Q: What does SCAN+rVV10 give for a neutral antimony antisite on the tin site (Sb_Sn) in Sr3Sn4Sb (space group I4/mcm, no. 140) (32-atom simulation cell)?
A: The DOS within ~0.4 eV of EF is 0.431 states/eV per atom.

Q: What does HSE06+D3 give for AlInSe5 (space group Cc, no. 9)?
A: The alloy formation enthalpy from the Cc parent compounds In2Se5 and Al2Se5 is 8.835 meV per atom.

Task: estimate the r2SCAN+rVV10 result for a sheet of TiMoSeTe3 (space group C2/m) (2 layers).
Answer: mean nearest-neighbor separation 2.629 Å, thickness between the outermost atoms 10.71 Å and mean interlayer d-spacing 7.082 Å

Task: estimate the r2SCAN+D3(BJ) result for oxygen-site sulfur (S_O) (6-fold site) in orthorhombic lanthanum copper oxide (1 of 16 replaced).
Answer: DOS within ~0.4 eV of EF 0.134 states/eV per atom

Task: estimate the DSH result for oxygen-site selenium (Se_O) (site 1 of 4) in monoclinic aluminum orthoniobate (1 of 32 replaced).
Answer: calculated maximum gap around the Fermi energy 4.795 eV and calculated HOMO-LUMO energy gap ΔEHL 4.795 eV

Q: What does HISS give for the (001) surface of low-temperature orthorhombic NaCN (space group Pmmn) (14.6 Å film)?
A: The calculated smallest valence-to-conduction band gap at the same k-point is 6.958 eV.

Q: What does PET-MAD-S 1.6 (machine-learned potential) give for barium silicofluoride(11-20) surface (space group R-3m, no. 166) (slab thickness = 10.8 Å)?
A: The specific surface energy is 0.34 J m⁻².

Task: estimate the r2SCAN0 result for FrLiWO4 (space group I-4).
Answer: calculated maximum gap around the Fermi energy 6.941 eV and calculated HOMO-LUMO energy gap ΔEHL 6.941 eV

Task: estimate the PET-OMat-S (machine-learned potential) result for LuCuSrSe3 (space group Cmcm, no. 63).
Answer: ΔHf -1.53 eV/atom

Task: estimate the PBEsol result for bismuth-site silicon (Si_Bi) (4-fold site) in Ba2Pd4SbBi3 (space group C222, no. 21) (1 of 9 replaced).
Answer: DOS within ~0.4 eV of EF 0.508 states/eV per atom

Task: estimate the HSE06 result for a neutral lithium vacancy defect (Vac_Li) in a sheet of LiZnCl3 (40-atom simulation cell) (remark: doubtful).
Answer: CBM depth below vacuum 8.30 eV

Q: What does HSE06 give for MgTiRhPt (space group P-42m) (remark: doubtful)?
A: The DOS within ~0.4 eV of EF is 0.447 states/eV per atom.